When the (120) surface of ZrVIr in Amm2 is calculated with r2SCAN meta-GGA, the surface energy is 2.64 J/m².
When interstitial H in BiPb31Te32 in Pm-3m is calculated with r²SCAN+rVV10, the volume that one added H atom takes up is 4.0 Å³ and the change of the cell's net moment with one H atom added is -0.56 μB.
We ran r2SCAN meta-GGA on ordered ZnGe0.5Si0.5N2 in I-4 and found that its energy of formation is -0.63 eV per atom.
When AgGa7Gd8O24 in P1 is calculated with r2SCAN meta-GGA (remark: the magnetic order is undecided), the net moment is 0.00 μB per atom.
When C6Hf5Ti in C2/m is calculated with RPBE, the adsorption energy of N by RPBE is -0.01 eV.
We ran r²SCAN+rVV10 on ordered BeGe0.5Si0.5P2(211) in I-42m and found that its surface energy is 1.43 J/m².
We ran r2SCAN meta-GGA on Al6N24Y25Zr3 in P-3m1 and found that its volume is 15.5 Å³ per atom.
We ran r²SCAN+rVV10 on fluorite-type magnesium fluoride and found that its net moment is 0.00 μB per atom.